| formula | case | functional | remark | shortest bond length W-W [Å] | longest bond length W-W [Å] | bond length W-N (to the adsorbate) [Å] |
|---|---|---|---|---|---|---|
| bare W(110) | surface W atom (bonded to 10 W, and to N of the adsorbate; 0.1 Å above the adsorbate-free surface's top heavy atom; one of 4 alike) beside the adsorbed product of the step Ta(NMe2)5 → Ta(NMe2)4* + NMe2*, coverage 0.88 per nm² | r2SCAN+rVV10 | the product may have lower forms | 2.73 | 3.24 | 2.31 |